Formula  Symmetry  Case  Method  Remark  Result
crystalline germanium (Fd-3m) with 2.0×10²⁰ cm⁻³ of indium impurities occupying 0.463% of the lattice sites  -  periodic dopants in charge state q = 0, undoped lattice parameters from r2SCAN, w/o SOC, CB edge taken as Ec(L)  r2SCAN  the same calculation in HSE06 missed its lab check  shift of the absorption edge to higher energy 0.317 eV; hole conductivity effective mass 0.264 m_0; bare plasma frequency ωp 1.03 eV
monoclinic hafnium(IV) oxide  P2₁/c  point defect Zrᵢ, in the energetically most favorable arrangement on its migration route  HSE06  a rival form or path lies close; not checked against measurements  lowest principal elastic dipole moment at charge +2 and EF = Ev (positive sign: defect expands the lattice) 1.4 eV; intermediate principal component of the defect elastic dipole in charge state +2, Fermi energy at the valence-band maximum, positive for a defect that expands the host 20.3 eV; elastic dipole tensor, max. principal value (q = +2, EF at VBM, > 0 for expansion) 29.8 eV